Crystal; Symmetry; System; Theory; Remark; Result
La₃TiBi₅; No. 193; dilute Fe solute; r²SCAN+rVV10; it replaces Ti; "solution energy referenced to the solute chemical potential at saturation 1.22 eV; volume change -0.1 Å³ per solute atom; μ_solute 3.3 Bohr magnetons"
C₁₂H₁₆AgBF₄N₄O₂ (110) surface; No. 81; terminated by H (out of HF), with N, C, CH and H₂N beneath, from the bulk band edges; HSE06; -; EA 0.99 eV
Cd5SeS4; R3m; interstitial S; r²SCAN+rVV10 with HSE06 band edges; -; "ZPL energy for electron capture by the +1 charge state 1.40 eV; structural relaxation energy after a defect of charge +1 captures an electron 0.40 eV; ⟨ħω⟩ (e⁻ capture, initial q = +1) 29 meV; lower bound on the HR factor for electron capture at charge +1 13.5; classical CC-diagram barrier to nonradiative electron trapping by a defect of charge +1 0.64 eV; PL band maximum ħω_max for radiative capture of a CBM electron in charge state +1 1.01 eV"
BaTiO3; C2221; Ta on Ti's site, site 4a at 0.03 0 0; r²SCAN with HSE06 band edges; further charges may be stable; "charge-state transition level (1+/0) referenced to the VBM 3.47 eV; charge-state transition level (1+/0) under the CBM 0.13 eV"
GaMoO4; I41md; (110) surface, ending in 2 O over GaMo, from the bulk band edges; r²SCAN+U; -; valence band maximum below the vacuum level 7.05 eV
skutterudite CoAs3; Im-3; O on As's site; r²SCAN with HSE06 band edges; further charges may be stable; "charge-state transition level (0/1-) referenced to the VBM 0.45 eV; charge-state transition level (0/1-) under the CBM 0.15 eV"
Tutton's salt Cs₂Mn(SO₄)₂·6H₂O (102̄) surface; -; H-terminated, with H and H beneath, from the bulk band edges; HSE06; -; EA 0.46 eV
geikielite (MgTiO3); R-3; Al on Ti's site; r²SCAN with HSE06 band edges; -; full width at half maximum of the emission band at room temperature for electron capture at charge 0 0.71 eV